Computed values

Crystal  Case  Functional  Remark  Trap energy ET − EV for the +1/0 transition, with respect to the InAs valence band [eV]  Trap energy ET − EV for the +1/-1 transition, with respect to the InAs valence band [eV]
interstitial hydrogen near the interface of a HfO2 layer on In-terminated InAs(001)  1.8 Å into the InAs from interface 1, the upper cation-terminated (001) face of InAs against HfO2, bonded to 1 O at charge +1, bonded to 1 In at charge -1  HISS  one site in one model; one charge is only metastable; its depth differs with its charge; the same calculation in HSE06 missed its lab check  2.61  1.52